Simulation summary

MoRh6Ir2 (space group No. 12) / r²SCAN / plasma frequency: 4.97 eV / root mean square (RMS) electron velocity on the Fermi surface: 3.85 ×10⁵ m/s / resistivity–mean free path product (ρλ): 8.54 ×10⁻¹⁶ Ω m² / lowest plasma frequency ωp: 4.43 eV / maximum plasma frequency: 5.23 eV / product of resistivity and electron mean free path along the most favourable axis: 7.71 ×10⁻¹⁶ Ω m²
Cs3Rb3VI8 (space group R-3m) / r2SCAN+U+rVV10 / Rb NQCC (absolute value): 9.30 MHz / max. NQR freq. (Rb): 4.84 MHz / Vzz(V): 0.024 ×10²¹ V/m² / η of the EFG at V: 0.00 / V NQCC (absolute value): 0.030 MHz / max. NQR freq. (V): 0.006 MHz
C15H24Cl2FeN24O8 (space group No. 146) / r2SCAN+rVV10 / average Bader charge of Fe: 1.30 e / average Bader charge of C: 0.55 e / average Bader charge of O: -1.05 e / average Bader charge of N: -0.43 e / average Bader charge of H: 0.11 e / average Bader charge of Cl: 3.26 e
La2Ru3Si (space group R-3m) / r²SCAN / CIELAB lightness L*: 80 / a* value: 2 / color parameter b*: 5 / C*ab: 5
Sc2ZrPd3 (space group No. 65) / r²SCAN / PDOS(EF) of scandium 3d orbitals per eV per atom of Sc: 0.81 / PDOS(EF) of zirconium 4d orbitals per eV per atom of Zr: 1.42 / PDOS(EF) of palladium 4d orbitals per eV per atom of Pd: 0.25
C12H15BrN2O2 (space group P21/m) / HSE / calculated band gap: 4.2 eV
VCrAlC (space group No. 160) / r²SCAN / distance between the nearest chromium and carbon atoms: 1.98 Å / distance between the nearest vanadium and carbon atoms: 2.00 Å / distance between the nearest chromium and aluminum atoms: 2.71 Å
EuAl2Se2S2 (space group No. 66), 151Eu Mössbauer spectrum / r2SCAN+rVV10 / δIS (Eu, rel. to EuF3): -13.9 mm/s / nuclear quadrupole coupling constant of europium: 8.25 mm/s / Vzz(Eu): 6.57 ×10²¹ V/m² / η of the EFG at Eu: 0.28